{"compound": "C17H23", "space_group": "P-3, No. 147", "method": "r2SCAN+rVV10", "energy of formation [eV/atom]": -0.16}
{"compound": "Li2TlZn4GaS8", "space_group": "P-42m, No. 111", "method": "r2SCAN+rVV10", "energy of formation [eV/atom]": -0.96}
{"compound": "PdAu19Tl9PbAs4P16", "space_group": "Pm", "method": "DFT (r2SCAN)", "energy of formation [eV/atom]": -0.17}
{"compound": "Ti4Ta2Ge3C4", "space_group": "P-6m2, No. 187", "method": "DFT (r2SCAN)", "energy of formation [eV/atom]": -0.79}
{"compound": "Cs2Zr9Ru12Al5Sb2", "space_group": "P3m1, No. 156", "method": "DFT (r2SCAN)", "energy of formation [eV/atom]": -0.63}
{"compound": "Ta2ReP", "space_group": "I-42m, No. 121", "method": "r2SCAN+rVV10", "energy of formation [eV/atom]": -0.53}
{"compound": "Cs2AuH2", "space_group": "P4/mnc, No. 128", "method": "r2SCAN+rVV10", "energy of formation [eV/atom]": -0.26}
{"compound": "Cd7P2O4S6F4", "space_group": "P-4, No. 81", "method": "r2SCAN+rVV10", "energy of formation [eV/atom]": -1.56}
{"compound": "La10Mg5Ga2Ge3O29", "space_group": "P1, No. 1", "method": "r2SCANh", "energy of formation [eV/atom]": -3.13}
{"compound": "AlOsNF6", "space_group": "C2/m", "method": "r2SCAN+rVV10", "energy of formation [eV/atom]": -2.33}
{"compound": "KCuHfS3", "space_group": "P21/m, No. 11", "method": "DFT (r2SCAN)", "energy of formation [eV/atom]": -1.47}
{"compound": "O3-type NaFeO2", "method": "PBE0", "energy of formation [eV/atom]": -1.76, "experiment": "formation enthalpy -698 kJ/mol, or -1.81 eV/atom (trigonal, 298 K)"}